r²SCAN gives Sc7CrHf16N16 (space group Fmmm) a ΔH<sub>f</sub> of -1.52 eV/atom. r²SCAN gives LaPd<sub>4</sub>Sb<sub>2</sub> (space group #136) a ΔH<sub>f</sub> of -0.78 eV/atom. r²SCAN gives ScTiO (space group #129) a ΔH<sub>f</sub> of -2.11 eV/atom. r²SCAN+rVV10 predicts that Cd<sub>2</sub>SnSiAs<sub>4</sub> (space group #82) has a ΔH<sub>f</sub> of -0.18 eV/atom. r²SCAN+U predicts that PbTi<sub>2</sub>O<sub>5</sub> (space group #59) has a ΔH<sub>f</sub> of -2.79 eV/atom. r²SCAN predicts that Mg2CdZn2Se5 (space group Imm2) has a ΔH<sub>f</sub> of -1.07 eV/atom. r²SCAN predicts that Sc31CrAg32 (space group Im-3m) has a ΔH<sub>f</sub> of -0.25 eV/atom. HSEsol predicts that Pb<sub>11</sub>CdSn<sub>4</sub>Te<sub>16</sub> (space group #8) has a ΔH<sub>f</sub> of -0.39 eV/atom. r²SCAN predicts that AlWO4 (space group C2/m) has a ΔH<sub>f</sub> of -2.71 eV/atom. r²SCAN gives CuTe<sub>7</sub>Se<sub>8</sub>O<sub>32</sub> (space group #1) a ΔH<sub>f</sub> of -0.86 eV/atom. r²SCAN+U predicts that CaMn<sub>3</sub>(P<sub>2</sub>O<sub>7</sub>)<sub>2</sub> (space group #14) has a ΔH<sub>f</sub> of -2.61 eV/atom. r²SCAN+rVV10 gives InP<sub>3</sub> (space group #166) a ΔH<sub>f</sub> of -0.15 eV/atom.